DFT results

Formula & Symmetry & Functional & Result \\
\hline
FeV2O4 & I41/a & r2SCAN+U and HSE06 & electronic permittivity 5.01; ionic permittivity 12.7; refractive index 2.24; birefringence 0.001; reflectance below the gap 0.146; electronic polarisability 10.4 Å³ per formula unit \\
InZnAgF6 & P-31c, no. 163 & DFT-r2SCAN & electronic permittivity 2.42; ionic permittivity 4.05; refractive index 1.56; birefringence 0.043; reflectance below the gap 0.047; electronic polarisability 10.1 Å³ per formula unit \\
Cs2GeF6 & Fm-3m, no. 225 & DFT-HSE06 & electronic permittivity 1.98; refractive index 1.41; birefringence 0.000; reflectance below the gap 0.029; electronic polarisability 10.7 Å³ per formula unit \\
orthorhombic GaLaO3 & - & DFT-HSE06 & electronic permittivity 4.37; refractive index 2.09; birefringence 0.033; reflectance below the gap 0.124; electronic polarisability 7.46 Å³ per formula unit \\